Relaxed structures from a DFT study of these cases:
- N on O's site with added H near the interface of amorphous SiO2 on amorphous InGaZnO4
- N on O's site near the interface of amorphous SiO2 on amorphous InGaZnO4

They can include metastable forms and reference structures, such as a clean host or a free molecule. Learned potentials proposed many of the starting structures, and made any amorphous part.

A periodic cell (Ga20HIn20NO149Si35Zn20, charge +5, net moment 1 μB), relaxed in r2SCAN:
246
Lattice="11 0 0 0 11 0 0 0 26.3236" pbc="T T T"
Si 9.404 10.212 0.109
O 4.745 10.272 0.075
O 7.758 10.059 0.303
O 6.739 1.87 0.431
Zn 0.38 5.788 0.434
O 1.619 7.416 0.478
O 9.938 0.658 0.644
O 2.066 2.379 0.615
O 4.63 3.651 0.601
Zn 8.756 2.255 0.69
O 1.982 10.297 0.659
Ga 6.278 0.143 0.773
O 9.462 6.166 0.83
In 5.384 5.763 0.891
O 10.1 9.096 1.095
O 6.366 7.729 1.216
In 0.903 0.887 1.507
In 8.47 7.761 1.532
Ga 0.944 8.754 1.668
Zn 3.091 3.434 1.873
O 0.956 4.692 2.035
O 9.022 3.264 2.286
Zn 5.219 8.945 2.447
O 4.384 5.562 2.649
O 6.116 10.709 2.559
O 3.26 8.634 2.678
Ga 10.672 3.674 2.916
O 0.392 7.533 3.019
O 0.831 10.252 2.988
O 0.465 2.031 3.186
O 5.975 2.719 3.245
Zn 1.521 5.991 3.266
O 8.283 8.537 3.445
Zn 7.838 2.646 3.647
O 3.337 3.353 3.733
O 3.256 0.572 3.781
Ga 5.23 4.333 3.825
Zn 3.979 7.095 3.774
Ga 2.528 9.915 3.783
Zn 7.654 10.306 3.871
O 6.925 5.342 3.97
In 5.2 1.042 4.125
O 8.668 0.94 4.397
O 5.403 8.236 4.38
In 10.738 0.52 4.493
Zn 7.019 7.237 4.566
In 10.062 8.042 4.558
O 10.288 4.329 4.693
O 2.588 6.227 4.814
H 10.666 5.2 4.908
Ga 2.661 2.23 5.036
O 6.379 10.768 5.364
O 2.303 9.169 5.469
O 4.883 4.705 5.62
O 10.239 9.826 5.565
O 1.365 1.053 5.679
O 7.248 2.955 5.728
In 8.097 4.897 5.684
O 8.634 6.911 5.665
O 4.354 1.909 6.018
O 0.193 6.966 6.031
Ga 1.927 7.495 6.073
Zn 5.262 9.203 6.092
O 2.019 3.634 6.332
Ga 3.236 5.043 6.341
In 7.711 1.022 6.461
Ga 5.602 3.412 6.823
Zn 0.138 3.699 6.861
In 2.046 10.642 7.055
O 6.333 7.987 7.207
N 10.064 1.994 7.326
O 2.893 6.588 7.345
O 9.522 4.822 7.351
O 4.143 10.126 7.362
Ga 10.054 6.644 7.482
Zn 10.218 9.607 7.475
O 6.761 4.866 7.623
Ga 4.507 0.875 7.729
O 8.379 10.548 7.796
O 10.685 1.055 7.934
O 6.141 1.743 7.906
O 4.125 4.034 8.018
O 8.864 2.296 8.148
Ga 7.596 8.868 8.157
O 1.004 9.334 8.229
O 2.74 1.258 8.326
O 9.243 8.066 8.286
Zn 5.789 6.599 8.444
Ga 2.549 3.087 8.52
Ga 8.081 4.041 8.665
O 0.809 3.578 8.791
O 0.363 6.346 8.831
Zn 9.216 0.666 9.367
In 2.309 6.912 9.387
O 4.327 7.586 9.486
Ga 10.862 4.827 9.733
O 4.846 0.47 9.757
O 6.825 3.293 9.94
Zn 4.968 4.201 9.902
O 6.92 9.037 9.872
Ga 6.338 1.485 9.972
O 9.01 4.935 10.004
In 4.816 9.442 10.087
Zn 0.966 9.548 10.166
O 3.34 2.995 10.312
O 6.223 5.992 10.436
O 3.44 5.547 10.612
O 10.31 10.523 10.64
O 7.818 0.647 10.697
In 3.02 1.06 10.928
O 2.815 10.019 10.905
O 1.407 7.907 11.107
In 8.44 9.475 11.236
Ga 7.908 5.835 11.255
O 9.785 2.505 11.42
O 0.604 4.976 11.399
Ga 4.734 6.646 11.404
Zn 2.419 4.173 11.553
O 8.895 7.316 11.734
O 5.824 1.997 11.902
Ga 10.629 0.942 11.954
O 1.29 1.687 11.971
In 7.837 2.648 12.01
O 4.82 8.427 12.099
In 0.245 6.84 12.463
Zn 10.674 3.813 12.648
O 7.513 4.634 12.616
In 2.722 8.926 12.868
O 3.607 1.062 12.982
O 4.564 5.677 13.1
O 7.642 9.413 13.131
Si 5.159 1.415 13.302
O 9.88 10.934 13.311
O 2.428 4.154 13.493
O 2.219 6.858 13.465
O 10.175 5.476 13.649
O 5.903 0.026 13.677
Zn 8.565 7.765 13.723
O 10.466 8.356 13.69
Ga 5.778 9.081 13.677
O 1.355 10.22 13.754
In 1.983 2.003 14.03
Si 3.115 5.583 13.952
O 8.253 2.025 14.06
O 10.873 2.586 14.112
In 6.004 4.401 14.081
Si 10.835 9.867 14.148
Zn 7.839 0.117 14.158
O 5.255 2.574 14.388
O 6.592 7.55 14.45
O 4.069 9.127 14.576
Si 9.51 2.52 15.009
Si 9.798 5.43 15.234
O 9.125 3.999 15.538
O 3.522 5.592 15.504
O 8.702 6.644 15.489
O 10.333 10.013 15.687
O 6.483 5.226 15.803
Si 7.045 6.701 15.778
O 2.201 2.015 15.983
O 0.118 5.654 16.1
O 9.771 1.529 16.238
Si 4.035 9.638 16.154
O 5.39 10.517 16.27
O 7.892 10.793 16.363
O 2.734 10.495 16.534
Si 9.512 10.995 16.675
O 4.423 3.659 17.017
Si 3.637 5.055 17.049
O 6.674 7.471 17.126
Si 6.503 0.141 17.241
Si 2.468 0.987 17.176
O 4.204 8.41 17.168
O 6.288 1.732 17.384
O 2.128 4.907 17.625
Si 0.625 5.505 17.631
Si 4.96 2.485 17.976
O 4.518 6.04 17.991
Si 5.261 7.467 17.953
O 3.777 1.379 18.067
O 1.197 0.958 18.166
O 0.636 7.003 18.241
O 9.871 10.764 18.208
O 10.586 4.574 18.458
O 6.524 10.449 18.693
Si 10.873 0.756 19.049
O 10.009 2.11 19.268
O 5.364 3.098 19.423
O 5.729 8.03 19.4
O 2.647 8.087 19.615
Si 10.31 3.62 19.739
Si 1.178 7.402 19.701
Si 5.897 9.577 19.905
O 3.118 4.08 20.337
O 4.381 9.975 20.328
O 0.188 8.455 20.425
O 0.268 0.1 20.456
O 0.638 3.519 20.643
Si 4.684 3.892 20.643
O 1.298 6.053 20.581
O 9.108 4.217 20.695
O 5.281 5.39 20.872
Si 3.352 8.85 20.865
Si 1.761 4.582 21.03
O 6.781 9.764 21.237
Si 0.627 9.768 21.277
O 2.193 9.631 21.676
O 4.051 7.697 21.795
O 4.866 3.071 22.032
Si 5.011 6.43 22.075
Si 8.78 4.041 22.263
O 7.449 3.184 22.52
O 6.466 7 22.488
O 1.935 4.628 22.635
O 6.076 0.9 22.733
O 10.844 9.831 22.672
Si 6.773 10.448 22.713
Si 6.052 2.483 22.945
O 10.076 3.402 22.988
O 8.885 8.115 23.015
O 8.54 5.465 23.144
O 8.342 10.703 23.067
O 4.371 5.57 23.335
Si 7.825 6.954 23.305
Si 9.457 9.597 23.391
Si 2.923 5.004 23.824
O 6.078 9.518 23.828
O 5.747 2.824 24.521
Si 10.529 3.354 24.533
O 0.714 2.265 24.737
O 2.979 3.643 24.748
O 2.283 6.259 24.664
O 7.484 6.981 24.927
O 2.923 9 25.008
O 9.806 9.742 24.971
O 2.981 0.843 25.068
O 10.853 4.845 25.136
Si 2.242 2.306 25.297
O 9.12 3.066 25.344
In 8.665 5.205 25.511
In 5.963 8.451 25.484
Si 2.761 7.478 25.599
Si 3.156 10.403 25.826
O 4.316 7.138 26.028
Si 5.927 3.158 26.076
O 6.841 4.527 26.306

A periodic cell (Ga20HIn20NO149Si35Zn20, charge +4), relaxed in r2SCAN:
246
Lattice="11 0 0 0 11 0 0 0 26.3236" pbc="T T T"
O 6.837 4.495 -0.002
Si 9.331 10.125 0.125
O 4.714 10.256 0.057
O 7.676 10.063 0.263
O 6.678 1.845 0.439
Zn 0.418 5.723 0.46
O 1.592 7.404 0.49
O 9.91 0.571 0.621
Zn 8.717 2.146 0.583
O 2.041 2.326 0.605
O 4.586 3.671 0.578
O 1.961 10.258 0.648
Ga 6.206 0.122 0.812
In 5.381 5.755 0.883
O 9.481 6.072 0.863
O 10.003 9.028 1.143
O 6.39 7.689 1.238
In 0.885 0.82 1.486
In 8.48 7.598 1.684
Ga 0.872 8.672 1.71
Zn 2.945 3.597 1.837
O 1.049 4.611 1.997
O 9.053 3.151 2.171
O 4.412 5.548 2.645
Zn 5.268 8.834 2.556
O 6.05 10.664 2.592
O 3.254 8.643 2.697
Ga 10.697 3.569 2.819
O 0.221 7.452 3.004
O 0.818 10.18 2.988
O 0.479 1.923 3.207
O 5.976 2.684 3.228
Zn 7.827 2.557 3.495
O 8.149 8.46 3.521
Zn 1.007 5.791 3.604
O 3.395 3.306 3.657
Zn 3.802 7.029 3.72
Ga 5.274 4.324 3.791
Ga 2.502 9.884 3.814
O 3.194 0.56 3.922
O 6.997 5.305 3.883
Zn 7.598 10.238 3.963
In 5.184 1.032 4.132
O 8.565 0.93 4.341
O 10.524 4.522 4.399
In 10.611 0.445 4.451
O 5.303 8.121 4.454
In 9.953 7.944 4.59
O 2.457 6.213 4.822
Zn 6.885 7.089 4.792
Ga 2.697 2.229 4.954
In 8.565 4.767 5.27
O 6.349 10.809 5.418
H 1.109 4.095 5.5
O 2.32 9.208 5.532
O 10.13 9.755 5.475
O 4.873 4.762 5.572
O 7.298 3.079 5.721
O 8.595 6.796 5.718
O 1.404 1.029 5.79
O 4.338 1.972 5.994
O 1.858 3.734 6.026
O 0.161 7.124 6.126
Ga 1.911 7.521 6.106
Zn 5.253 9.216 6.098
Ga 3.221 5.065 6.336
In 7.753 1.143 6.492
N 0.069 1.359 6.486
Ga 5.652 3.517 6.765
O 6.388 8.004 7.16
Zn 10.628 3.094 7.346
O 9.463 4.748 7.283
O 2.946 6.624 7.321
In 2.129 10.525 7.252
Zn 10.331 9.54 7.388
O 4.235 10.174 7.443
Ga 10.039 6.552 7.492
O 0.09 0.484 7.601
Ga 4.527 0.972 7.698
O 8.4 10.577 7.726
O 6.128 1.857 7.886
O 3.882 4.025 7.896
O 6.495 4.832 7.904
O 8.869 2.355 8.076
Ga 7.662 8.904 8.098
O 9.307 8.079 8.246
O 1.251 8.987 8.316
O 2.78 1.277 8.363
Zn 5.782 6.678 8.437
Ga 8.026 3.979 8.622
Ga 2.517 3.069 8.708
O 0.377 6.206 8.804
O 0.736 3.39 8.931
Zn 9.344 0.778 9.112
In 2.256 7.054 9.304
O 4.332 7.654 9.464
Zn 5.045 4.308 9.738
O 4.907 0.531 9.777
Ga 10.84 4.772 9.795
O 6.959 9.076 9.81
O 8.981 4.953 9.943
Ga 6.422 1.498 9.967
O 6.826 3.303 10.033
In 4.858 9.5 10.027
Zn 1.013 9.609 10.178
O 3.442 3.049 10.37
O 3.433 5.622 10.526
O 6.232 6.077 10.461
O 10.4 10.657 10.464
O 7.966 0.706 10.583
O 2.853 10.076 10.895
In 3.134 1.101 10.998
O 1.419 7.966 11.137
In 8.49 9.607 11.132
Ga 7.931 5.892 11.209
O 9.857 2.629 11.436
O 0.635 5.009 11.421
Ga 4.712 6.71 11.357
Zn 2.495 4.284 11.559
O 8.95 7.366 11.688
Ga 10.677 1.021 11.82
O 1.353 1.722 11.974
O 5.95 1.887 11.97
In 7.892 2.725 11.978
O 4.818 8.486 12.086
In 0.222 6.888 12.436
O 7.557 4.707 12.605
Zn 10.768 3.858 12.725
In 2.727 8.941 12.848
O 3.675 1.088 13.045
O 7.626 9.49 13.004
O 4.539 5.734 13.078
O 9.915 10.947 13.134
Si 5.231 1.434 13.376
O 2.435 4.182 13.499
O 2.197 6.888 13.485
Zn 8.557 7.849 13.647
O 10.197 5.526 13.659
O 10.462 8.405 13.688
Ga 5.775 9.14 13.656
O 1.376 10.262 13.737
O 5.925 0.05 13.859
In 2.003 2.008 14.037
O 8.307 2.04 14.034
In 6.019 4.478 14.019
Si 3.107 5.622 13.958
Zn 7.894 0.147 14.067
Si 10.839 9.932 14.069
O 10.909 2.615 14.177
O 5.307 2.651 14.399
O 6.649 7.656 14.435
O 4.064 9.143 14.578
Si 9.515 2.566 15.023
Si 9.793 5.481 15.232
O 9.1 4.052 15.51
O 3.523 5.615 15.509
O 8.714 6.702 15.491
O 10.291 10.151 15.584
O 6.462 5.313 15.751
Si 7.061 6.773 15.758
O 2.214 2.011 15.993
O 0.111 5.662 16.114
Si 4.014 9.625 16.163
O 9.713 1.608 16.292
O 5.36 10.492 16.353
O 7.877 10.802 16.389
O 2.715 10.486 16.553
Si 9.487 0.051 16.659
O 4.421 3.663 17.016
Si 3.645 5.064 17.047
O 6.66 7.521 17.112
Si 2.471 0.984 17.188
O 4.154 8.372 17.154
Si 6.497 0.141 17.267
O 6.284 1.736 17.387
O 2.136 4.921 17.629
Si 0.624 5.499 17.638
Si 5.25 7.474 17.941
Si 4.957 2.49 17.975
O 4.54 6.03 17.997
O 3.779 1.381 18.077
O 1.211 0.972 18.193
O 9.903 10.753 18.168
O 0.617 6.992 18.263
O 10.595 4.548 18.458
O 6.528 10.479 18.738
Si 10.876 0.737 19.048
O 10.003 2.085 19.28
O 5.361 3.101 19.424
O 5.711 8.045 19.389
O 2.629 8.086 19.63
Si 10.304 3.598 19.739
Si 1.167 7.386 19.72
Si 5.886 9.581 19.921
O 3.105 4.042 20.359
O 4.368 9.969 20.353
O 0.247 0.062 20.455
O 0.172 8.422 20.461
O 1.304 6.032 20.586
O 0.627 3.502 20.651
Si 4.675 3.873 20.652
O 9.094 4.197 20.682
O 5.252 5.377 20.883
Si 3.338 8.841 20.884
Si 1.751 4.56 21.046
Si 0.606 9.745 21.3
O 6.768 9.744 21.257
O 2.175 9.618 21.695
O 4.034 7.681 21.806
O 4.869 3.039 22.032
Si 4.989 6.41 22.093
Si 8.769 4.014 22.252
O 7.45 3.137 22.505
O 6.448 6.965 22.498
O 1.911 4.625 22.651
O 10.82 9.815 22.695
Si 6.756 10.411 22.742
O 6.065 0.867 22.768
Si 6.05 2.455 22.954
O 10.081 3.388 22.958
O 8.867 8.072 22.988
O 8.521 5.429 23.134
O 8.325 10.662 23.105
O 4.347 5.543 23.345
Si 7.809 6.916 23.311
Si 9.434 9.543 23.411
Si 2.905 4.972 23.846
O 6.06 9.458 23.83
O 5.744 2.823 24.52
Si 10.517 3.325 24.509
O 0.69 2.226 24.713
O 2.955 3.593 24.737
O 2.284 6.213 24.718
O 7.49 6.944 24.933
O 2.949 0.802 25.041
O 2.889 8.968 24.993
O 9.758 9.62 24.999
O 10.841 4.803 25.141
Si 2.213 2.259 25.293
O 9.091 3.028 25.285
In 8.662 5.167 25.53
In 6.013 8.464 25.543
Si 2.753 7.463 25.626
Si 3.128 10.368 25.815
Si 5.888 3.151 26.085
O 4.315 7.154 26.05

A periodic cell (Ga20HIn20NO149Si35Zn20, charge +5, net moment 1 μB), relaxed in r2SCAN:
246
Lattice="11 0 0 0 11 0 0 0 26.3236" pbc="T T T"
O 4.619 10.274 0.038
O 6.817 4.546 0.056
O 7.471 9.922 0.151
Si 9.142 10.131 0.156
O 1.44 7.499 0.427
O 6.609 1.893 0.456
O 4.557 3.752 0.517
Zn 0.345 5.809 0.469
Zn 8.741 2.205 0.593
Ga 6.152 0.152 0.697
O 2.149 2.448 0.664
O 1.923 10.332 0.729
O 9.494 0.527 0.806
In 5.267 5.801 0.801
O 9.417 6.081 0.939
O 9.815 8.994 1.163
O 6.264 7.661 1.286
Ga 0.68 8.822 1.577
In 8.319 7.548 1.749
Zn 3.026 3.809 1.87
O 1.056 4.69 2.03
In 1.906 0.981 2.106
O 9.014 3.315 2.188
Zn 5.072 8.966 2.471
O 6.015 10.726 2.486
O 3.213 8.3 2.616
O 4.41 5.321 2.662
Ga 10.704 3.607 2.78
O 0.269 7.522 3
O 0.379 1.953 3.142
O 0.775 10.12 3.069
O 3.354 0.002 3.31
O 6.049 2.738 3.311
Zn 7.909 2.428 3.413
O 3.083 2.62 3.442
Zn 1.07 5.876 3.569
O 8.178 8.526 3.594
Zn 3.961 6.889 3.722
Ga 2.436 9.506 3.743
Ga 5.664 4.467 3.762
Zn 7.45 10.293 3.762
O 7.117 5.612 3.878
In 4.914 1.138 3.986
O 8.616 0.843 4.33
In 10.674 0.466 4.369
O 5.263 8.183 4.434
O 10.515 4.53 4.462
In 10.019 8.027 4.538
O 2.546 6.137 4.83
Zn 6.923 7.374 4.959
Ga 2.46 2.322 5.147
O 6.224 10.874 5.24
In 8.55 4.902 5.263
O 4.926 4.646 5.462
O 2.281 9.13 5.528
O 1.294 0.965 5.613
O 10.28 9.799 5.625
O 7.461 3.196 5.739
O 8.662 6.937 5.787
O 4.07 1.74 5.874
O 0.199 6.969 6.016
Zn 5.125 9.315 6.045
Ga 1.936 7.447 6.071
In 7.607 1.12 6.264
O 1.98 3.754 6.296
Ga 3.338 5.098 6.337
Zn 0.204 4.364 6.374
H 9.657 9.747 6.365
Ga 5.804 3.711 6.842
O 6.316 8.06 7.115
In 2.004 10.67 7.074
O 9.594 4.924 7.298
N 9.663 1.617 7.383
O 2.889 6.628 7.378
Ga 9.915 6.877 7.388
O 4.085 10.229 7.372
Ga 4.489 1.007 7.621
O 6.073 1.991 7.588
O 6.778 5.037 7.757
O 10.574 0.805 7.94
O 4.126 4.18 7.852
O 9.214 8.528 7.935
O 7.615 10.91 8.026
Ga 7.455 9.057 8.141
O 2.763 1.441 8.373
O 9.176 2.386 8.409
Zn 5.726 6.621 8.431
Ga 2.645 3.312 8.534
O 1.276 9.396 8.54
Ga 8.16 4.106 8.585
Zn 10.326 9.856 8.718
O 0.228 6.663 8.794
O 0.841 3.704 8.878
In 2.237 7.347 9.327
Ga 6.92 1.113 9.373
O 4.41 7.681 9.467
O 5.098 0.603 9.598
Zn 10.945 2.107 9.575
Ga 10.846 5.119 9.646
O 7.075 2.997 9.812
O 8.99 5.059 9.944
O 6.946 8.905 9.908
In 4.962 9.543 10.141
O 3.419 3.23 10.326
Zn 5.343 3.802 10.412
O 6.085 5.712 10.538
Zn 1.218 9.927 10.509
O 10.119 10.188 10.621
In 3.19 1.183 10.685
O 3.068 5.919 10.656
O 1.052 0.967 10.778
O 7.669 0.55 10.992
O 3.18 10.151 11.064
O 1.451 8.15 11.235
O 9.882 2.42 11.34
Ga 7.843 5.795 11.296
Ga 4.624 6.639 11.284
O 0.503 5.053 11.357
In 8.281 9.51 11.424
Zn 2.394 4.395 11.525
Ga 10.494 0.708 11.802
O 8.624 7.352 11.818
In 7.794 2.454 11.898
O 4.877 8.324 12.121
O 5.631 2.716 12.16
In 0.393 6.887 12.52
Zn 10.544 3.863 12.578
O 7.681 4.485 12.588
O 3.275 1.504 12.799
In 2.825 8.996 12.898
O 4.52 5.654 13.062
O 9.852 10.829 13.236
Si 4.847 1.736 13.276
O 5.664 0.382 13.435
O 7.471 9.454 13.412
O 2.278 4.367 13.492
O 10.253 5.499 13.631
O 2.278 7 13.584
O 10.414 8.294 13.69
Ga 5.782 8.738 13.718
O 1.333 10.157 13.702
Zn 8.552 7.711 13.792
O 0.024 2.494 13.902
In 5.979 4.312 13.915
O 8.333 1.951 13.979
Si 3.142 5.69 13.995
Si 10.82 9.812 14.109
Zn 7.415 0.239 14.281
In 2.217 2.468 14.392
O 6.606 7.213 14.389
O 4.663 2.753 14.522
O 4.187 9.148 14.601
Si 9.662 2.411 14.856
Si 9.88 5.364 15.208
O 9.317 3.88 15.43
O 3.543 5.602 15.543
O 8.723 6.492 15.527
O 6.555 4.934 15.725
O 10.316 9.927 15.65
Si 7.072 6.427 15.766
O 9.963 1.455 16.099
O 0.178 5.643 16.089
Si 4.152 9.737 16.158
O 5.496 10.643 16.196
O 1.981 2.09 16.289
O 7.928 10.916 16.373
O 2.837 10.594 16.48
Si 9.573 10.981 16.617
O 4.377 3.698 17.125
Si 3.618 5.101 17.111
O 6.677 7.275 17.059
O 4.351 8.532 17.187
Si 6.553 0.237 17.268
Si 2.486 0.973 17.323
O 6.318 1.823 17.41
O 2.113 4.966 17.674
Si 0.599 5.535 17.651
Si 5.324 7.481 17.947
Si 4.981 2.53 18.042
O 4.477 6.119 18.021
O 3.844 1.374 18.124
O 0.562 7.039 18.244
O 9.908 10.756 18.155
O 1.312 0.745 18.395
O 10.558 4.583 18.445
O 6.517 10.499 18.685
Si 10.862 0.697 19.101
O 10.055 2.099 19.199
O 5.843 8.055 19.365
O 5.402 3.124 19.483
O 2.59 8.13 19.584
Si 10.303 3.606 19.719
Si 1.138 7.414 19.702
Si 5.907 9.601 19.898
O 3.103 4.029 20.347
O 4.372 9.959 20.274
O 1.312 6.035 20.518
O 0.15 8.42 20.489
O 0.054 0.054 20.555
O 0.626 3.512 20.626
Si 4.668 3.9 20.686
O 9.094 4.181 20.672
Si 3.305 8.882 20.837
O 5.21 5.416 20.89
Si 1.749 4.574 21.019
O 6.772 9.819 21.228
Si 0.556 9.744 21.346
O 2.154 9.692 21.634
O 3.994 7.723 21.765
O 4.856 3.08 22.067
Si 4.947 6.46 22.092
Si 8.765 4.038 22.249
O 7.455 3.143 22.479
O 6.409 7.015 22.482
O 1.895 4.677 22.62
Si 6.748 10.442 22.735
O 6.058 0.9 22.791
O 10.836 9.753 22.777
Si 6.056 2.488 22.959
O 10.08 3.444 22.981
O 8.832 8.089 23.037
O 8.476 5.455 23.109
O 8.32 10.674 23.104
Si 7.762 6.934 23.307
O 4.305 5.611 23.357
Si 9.415 9.554 23.462
Si 2.862 5.016 23.84
O 6.013 9.475 23.782
O 5.767 2.896 24.514
Si 10.474 3.395 24.544
O 2.906 3.641 24.727
O 2.217 6.254 24.706
O 0.637 2.314 24.822
O 7.408 6.943 24.928
O 2.745 9.039 24.976
O 2.869 0.854 25.071
O 9.701 9.668 25.052
O 10.779 4.888 25.165
O 9.032 3.108 25.293
Si 2.172 2.324 25.356
In 5.961 8.501 25.516
In 8.616 5.227 25.555
Si 2.637 7.53 25.596
Si 3.024 10.412 25.82
O 4.205 7.24 26.044
Si 5.885 3.207 26.078

A periodic cell (Ga20HIn20NO149Si35Zn20, charge +4), relaxed in r2SCAN:
246
Lattice="11 0 0 0 11 0 0 0 26.3236" pbc="T T T"
O 4.645 10.276 0.036
O 6.825 4.547 0.066
Si 9.163 10.109 0.148
O 7.486 9.918 0.163
O 1.45 7.488 0.449
O 6.615 1.887 0.461
O 4.563 3.758 0.528
Zn 8.742 2.2 0.624
Zn 0.342 5.792 0.553
Ga 6.168 0.146 0.726
O 9.539 0.531 0.705
O 2.185 2.475 0.676
In 5.274 5.798 0.823
O 1.957 10.343 0.764
O 9.406 6.089 0.943
O 9.829 9.005 1.196
O 6.279 7.654 1.295
Ga 0.688 8.76 1.646
In 8.334 7.549 1.786
Zn 3.013 3.847 1.915
In 1.962 0.995 2.109
O 1.052 4.682 2.088
O 9.001 3.317 2.197
Zn 5.102 8.935 2.513
O 6.028 10.707 2.508
O 3.216 8.302 2.641
O 4.415 5.323 2.679
Ga 10.7 3.565 2.792
O 0.348 1.879 3.039
O 0.199 7.415 2.987
O 0.788 10.024 3.139
O 3.389 0.014 3.314
O 6.015 2.744 3.283
Zn 7.889 2.505 3.484
O 3.058 2.625 3.466
O 8.163 8.533 3.613
Zn 3.93 6.876 3.746
Ga 5.672 4.47 3.788
Zn 0.945 5.782 3.754
Ga 2.487 9.523 3.785
Zn 7.466 10.307 3.797
O 7.124 5.609 3.927
In 4.96 1.124 4.023
In 10.673 0.464 4.344
O 8.626 0.861 4.276
O 10.556 4.397 4.509
In 10.028 8.085 4.529
O 5.262 8.172 4.452
O 2.534 6.116 4.863
Zn 6.931 7.357 5.002
Ga 2.472 2.31 5.171
In 8.645 4.91 5.279
O 6.273 10.89 5.292
O 4.863 4.58 5.461
O 1.301 0.94 5.578
O 7.482 3.213 5.638
O 2.457 9.157 5.587
O 10.224 9.851 5.623
O 8.71 6.937 5.784
O 4.043 1.626 5.894
O 0.232 7.154 6.003
Ga 1.987 7.474 6.095
Zn 5.142 9.337 6.059
In 7.769 1.155 6.286
O 1.929 3.666 6.373
Ga 3.267 5.048 6.357
H 9.654 9.73 6.398
Zn 10.975 3.563 6.736
Ga 5.823 3.719 6.82
O 6.334 8.048 7.086
In 2.015 10.708 7.106
N 9.795 1.857 7.227
O 9.594 4.918 7.337
O 2.892 6.597 7.397
Ga 9.984 6.867 7.359
O 6.136 2.004 7.529
O 4.176 10.199 7.538
Ga 4.542 1.033 7.653
O 6.767 5.043 7.739
O 10.647 0.901 7.905
O 4.116 4.136 7.858
O 9.255 8.529 7.933
O 7.694 10.901 8.021
Ga 7.499 9.041 8.097
O 2.77 1.413 8.37
O 9.021 2.387 8.388
Zn 5.718 6.609 8.41
Ga 2.602 3.281 8.497
O 1.236 9.409 8.506
Ga 8.163 4.131 8.586
Zn 10.251 10.033 8.625
O 0.241 6.645 8.796
O 0.77 3.66 8.85
Ga 7.005 1.172 9.323
In 2.211 7.326 9.329
O 4.385 7.653 9.432
O 5.142 0.722 9.581
Zn 10.836 2.065 9.56
Ga 10.811 5.11 9.632
O 7.04 3.047 9.83
O 6.858 8.933 9.825
In 4.855 9.616 9.77
O 8.968 5.083 9.969
O 3.357 3.23 10.311
Zn 5.288 3.808 10.375
O 6.057 5.721 10.525
Zn 1.159 9.923 10.452
O 10.061 10.185 10.585
In 3.15 1.187 10.687
O 3.058 5.94 10.687
O 1.008 0.952 10.775
O 3.175 10.146 10.936
O 7.694 0.591 10.97
O 1.434 8.166 11.221
O 9.854 2.43 11.342
O 0.493 5.057 11.339
Ga 7.804 5.808 11.29
Ga 4.623 6.69 11.261
In 8.187 9.513 11.34
Zn 2.38 4.405 11.522
Ga 10.427 0.687 11.764
O 8.548 7.386 11.793
In 7.76 2.492 11.886
O 4.841 8.344 12.111
O 5.596 2.752 12.17
In 0.405 6.893 12.519
Zn 10.536 3.868 12.561
O 7.662 4.513 12.601
O 3.26 1.489 12.799
In 2.844 9.014 12.82
O 4.515 5.678 13.067
Si 4.829 1.752 13.277
O 9.871 10.863 13.259
O 5.67 0.419 13.45
O 7.456 9.485 13.362
O 2.271 4.387 13.488
O 10.251 5.51 13.622
O 2.272 7.022 13.583
O 10.401 8.306 13.668
Ga 5.765 8.768 13.675
O 1.353 10.133 13.686
Zn 8.535 7.752 13.757
O 0.025 2.536 13.916
In 5.949 4.328 13.903
O 8.332 1.977 13.968
Si 3.137 5.713 13.987
Si 10.834 9.817 14.092
Zn 7.444 0.254 14.234
In 2.21 2.489 14.389
O 6.607 7.266 14.389
O 4.618 2.769 14.522
O 4.178 9.18 14.578
Si 9.657 2.433 14.85
Si 9.867 5.379 15.196
O 9.299 3.898 15.432
O 3.525 5.612 15.541
O 8.718 6.512 15.514
O 10.339 9.935 15.642
O 6.536 4.967 15.706
Si 7.067 6.455 15.746
O 9.953 1.469 16.091
O 0.164 5.644 16.092
Si 4.149 9.747 16.134
O 5.492 10.651 16.196
O 1.976 2.097 16.288
O 7.934 10.911 16.363
O 2.837 10.603 16.479
Si 9.58 10.986 16.598
O 4.384 3.713 17.127
Si 3.615 5.111 17.104
O 6.678 7.283 17.058
O 4.346 8.537 17.162
Si 6.559 0.241 17.254
Si 2.489 0.982 17.317
O 6.325 1.83 17.396
Si 0.595 5.528 17.648
O 2.11 4.962 17.672
Si 5.319 7.494 17.931
Si 4.989 2.536 18.032
O 4.467 6.134 18.016
O 3.848 1.385 18.117
O 9.918 10.76 18.138
O 0.562 7.032 18.246
O 1.323 0.75 18.401
O 10.562 4.578 18.457
O 6.521 10.515 18.681
Si 10.869 0.689 19.095
O 10.063 2.091 19.209
O 5.833 8.072 19.352
O 5.416 3.117 19.478
O 2.594 8.14 19.574
Si 10.31 3.598 19.73
Si 1.152 7.404 19.698
Si 5.907 9.616 19.891
O 4.371 9.972 20.272
O 3.111 3.984 20.363
O 0.052 0.029 20.543
O 1.353 6.022 20.501
O 0.16 8.394 20.501
O 0.634 3.507 20.636
Si 4.681 3.883 20.688
O 9.106 4.164 20.692
Si 3.31 8.886 20.831
O 5.197 5.41 20.876
Si 1.765 4.561 21.024
O 6.769 9.83 21.224
Si 0.557 9.728 21.347
O 2.156 9.687 21.633
O 4.003 7.725 21.75
O 4.896 3.069 22.067
Si 4.949 6.457 22.08
Si 8.786 4.019 22.272
O 7.49 3.101 22.499
O 6.42 6.995 22.454
O 1.903 4.688 22.623
Si 6.752 10.423 22.746
O 6.066 0.882 22.83
O 10.835 9.739 22.777
Si 6.079 2.474 22.981
O 10.108 3.452 23.009
O 8.838 8.059 23
O 8.473 5.435 23.118
O 8.326 10.643 23.116
O 4.312 5.614 23.347
Si 7.76 6.916 23.301
Si 9.417 9.513 23.462
Si 2.869 5.029 23.846
O 6.024 9.432 23.774
O 5.78 2.904 24.525
Si 10.492 3.402 24.579
O 2.923 3.651 24.724
O 2.231 6.273 24.7
O 0.66 2.323 24.843
O 7.407 6.938 24.917
O 2.749 9.046 25.004
O 2.888 0.862 25.092
O 9.69 9.569 25.054
O 10.8 4.892 25.205
O 9.047 3.112 25.314
Si 2.197 2.338 25.374
In 5.973 8.501 25.539
In 8.623 5.228 25.568
Si 2.643 7.534 25.618
Si 3.04 10.419 25.847
Si 5.892 3.207 26.095
O 4.211 7.239 26.061
